Computed values

According to ωB97M-V//ωB97X-D3(BJ), the gas-phase dissociative electron attachment e⁻ + BaMe → Ba + CH3⁻ (remark: not checked against measurements) has a 0 K thermochemical limit for the reaction of 1.65 eV.
According to B2GP-PLYP-D3(BJ)//ωB97X-D3(BJ), the gas-phase electron-impact dissociative ionization e + Ti(NCO)4 → Ti(NCO)3⁺ + NCO + 2e (remark: not checked against measurements) has a 0 K thermochemical limit for the reaction of 12.47 eV.
According to ωB97M-V//ωB97X-D3(BJ), the gas-phase dissociative electron attachment e⁻ + Mg(OH)(OtBu) → Mg(OH)⁻ + OtBu (remark: not checked against measurements) has a 0 K thermochemical limit for the reaction of 2.97 eV.
At the ωB97M-V//ωB97X-D3(BJ) level, the gas-phase dissociative electron attachment e⁻ + AlEt2Cl → AlEt2⁻ + Cl (remark: not checked against measurements) shows a 0 K thermochemical limit for the reaction of 4.33 eV.
According to ωB97M-V//ωB97X-D3(BJ), the dissociative (e,2e) reaction of gas-phase GeCl2Br leading to neutral GeClBr and the Cl⁺ ion (remark: not checked against measurements) has a 0 K thermochemical limit for the reaction of 14.93 eV.
According to ωB97M-V//ωB97X-D3(BJ), the gas-phase dissociative electron attachment e⁻ + Zr(NMe2)(OH)2 → Zr(NMe2)(OH) + OH⁻ (remark: not checked against measurements; a ground state's spin is unsure; spin-contaminated) has a 0 K thermochemical limit for the reaction of 3.99 eV.
At the B2GP-PLYP-D3(BJ)//ωB97X-D3(BJ) level, the electron-impact fragmentation of SnCl2Br2 gas into the cation SnCl2Br⁺ and the atomic anion Br⁻ (remark: not checked against measurements) shows a 0 K thermochemical limit for the reaction of 8.26 eV.
At the B2GP-PLYP-D3(BJ)//ωB97X-D3(BJ) level, the dissociative (e,2e) reaction of gas-phase TiF4(CO) leading to neutral TiF3(CO) and the F⁺ ion (remark: not checked against measurements) shows a 0 K thermochemical limit for the reaction of 22.94 eV.
At the B2GP-PLYP-D3(BJ)//ωB97X-D3(BJ) level, the gas-phase dissociative electron attachment e⁻ + Al(NMe2) → Al + NMe2⁻ (remark: not checked against measurements) shows a 0 K thermochemical limit for the reaction of 3.31 eV.
According to r2SCAN-D4//ωB97X-D3(BJ), the gas-phase ion-pair formation e⁻ + SbCl → Sb⁺ + Cl⁻ + e⁻ (remark: not checked against measurements; an atom's spin-orbit lowering may be too small) has a 0 K thermochemical limit for the reaction of 8.52 eV.
At the B2GP-PLYP-D3(BJ)//ωB97X-D3(BJ) level, the reaction SiF3(SH)(g) + e⁻ → SiF3⁻(g) + SH(g) (remark: not checked against measurements) shows a 0 K thermochemical limit for the reaction of 1.74 eV.
At the CCSD(T)//ωB97X-D3(BJ) level, the H-loss channel forming GeH2(NH2)⁻ in DEA to gaseous GeH3(NH2) (remark: not checked against measurements) shows a 0 K thermochemical limit for the reaction of 2.07 eV.
At the PBE0-D3(BJ)//ωB97X-D3(BJ) level, the gas-phase ion-pair formation e⁻ + Si(NMe2)3(OH) → Si(NMe2)2(OH)⁺ + NMe2⁻ + e⁻ (remark: not checked against measurements) shows a 0 K thermochemical limit for the reaction of 9.13 eV.
At the B2GP-PLYP-D3(BJ)//ωB97X-D3(BJ) level, the gas-phase dissociative electron attachment e⁻ + CoCl2(NCMe) → CoCl2⁻ + MeCN (NCMe: acetonitrile) (remark: not checked against measurements; spin-contaminated) shows a 0 K thermochemical limit for the reaction of -1.78 eV.
At the r2SCAN-D4//ωB97X-D3(BJ) level, the gas-phase dissociative electron attachment e⁻ + SnMe2(tBu) → SnMe(tBu)⁻ + CH3 (remark: not checked against measurements) shows a 0 K thermochemical limit for the reaction of 0.63 eV.
At the r2SCAN-D4//ωB97X-D3(BJ) level, the gas-phase dissociative electron attachment e⁻ + AlH2Et → AlHEt + H⁻ (remark: not checked against measurements) shows a 0 K thermochemical limit for the reaction of 2.74 eV.
According to CCSD(T)//ωB97X-D3(BJ), the gas-phase dissociative electron attachment e⁻ + MgCl(OiPr) → Mg(OiPr) + Cl⁻ (remark: not checked against measurements) has a 0 K thermochemical limit for the reaction of 1.27 eV.
According to PBE0-D3(BJ)//ωB97X-D3(BJ), the gas-phase ion-pair formation e⁻ + MoCp(CO)3 → Mo(CO)3⁺ + Cp⁻ + e⁻ (remark: not checked against measurements) has a 0 K thermochemical limit for the reaction of 10.17 eV.
At the PBE0-D3(BJ)//ωB97X-D3(BJ) level, the gas-phase dissociative ionization e⁻ + SnMe3(vinyl) → SnMe3⁺ + C2H3 + 2 e⁻ (remark: not checked against measurements) shows a 0 K thermochemical limit for the reaction of 9.49 eV.
At the PBE0-D3(BJ)//ωB97X-D3(BJ) level, the gas-phase dissociative electron attachment e⁻ + TaMeCl3 → TaCl3⁻ + CH3 (remark: not checked against measurements; a ground state's spin is unsure) shows a 0 K thermochemical limit for the reaction of 1.46 eV.
According to ωB97M-V//ωB97X-D3(BJ), the gas-phase DEA pathway from GaH(NH3) to H plus a Ga(NH3)⁻ ion consisting of weakly bound subunits (remark: not checked against measurements) has a 0 K thermochemical limit for the reaction of 2.81 eV.
At the CCSD(T)//ωB97X-D3(BJ) level, the gas-phase ion-pair formation e⁻ + Te(tBu) → Te⁻ + tBu⁺ + e⁻ (remark: not checked against measurements) shows a 0 K thermochemical limit for the reaction of 6.94 eV.
At the CCSD(T)//ωB97X-D3(BJ) level, the OH⁺ + MgH + 2e⁻ fragmentation channel of gas-phase MgH(OH) under electron impact (remark: not checked against measurements) shows a 0 K thermochemical limit for the reaction of 17.75 eV.
At the CCSD(T)//ωB97X-D3(BJ) level, the gas-phase dissociative ionization e⁻ + SeMe(NCO) → SeMe + NCO⁺ + 2 e⁻ (remark: not checked against measurements) shows a 0 K thermochemical limit for the reaction of 14.30 eV.